* a free-standing (001) film of 6 cation layers cut from tetragonal (P42/nmc) HfO2, indexed on a 3.6 × 3.6 × 5.2 Å cell, at +1.5% biaxial strain, bare: one-shot HSE06 on r2SCAN+rVV10 orbitals and geometries (remark: not checked against measurements; it may have no barrier to the lower form; only metastable; the k-mesh can miss a band edge) EA (bulk band edge, mean of both faces) 2.56 eV
* m-Hf0.5Zr0.5O2 (100) slab in vacuum (P21/c, 6 cation layers), alternate-plane Hf/Zr ordering, 1 O_ads (peroxo) per 27 Å² on each side: HSE06 on r2SCAN+rVV10 geometries (remark: not checked against measurements; the k-mesh can miss a band edge) bulk-referenced EA on the higher-vacuum-level side of the slab 4.35 eV, depth of the bulk conduction band minimum below vacuum on the lower-vacuum-level side 3.35 eV
* slab model of the tetragonal ZrO2 (110) surface (P42/nmc, free-standing, 6 cation layers), Miller indices referred to a 3.6 × 3.6 × 5.2 Å cell, under +3% biaxial strain, clean surfaces, symmetry-constrained: HSE06 on r2SCAN+rVV10 geometries (remark: not checked against measurements; keeps its phase only while its symmetry is held; the k-mesh can miss a band edge) EA (bulk band edge, mean of both faces) 2.95 eV
* 8-cation-layer brookite TiO2(100) slab in vacuum, indexing cell: 9.2 × 5.4 × 5.1 Å, adsorbates: none: one-shot HSE06 on r2SCAN+rVV10 orbitals and geometries (remark: not checked against measurements; one-shot gaps come out too wide in this compound; the k-mesh can miss a band edge) mean electron affinity of the two faces 4.51 eV, calculated band gap (counting any surface states) 4.2 eV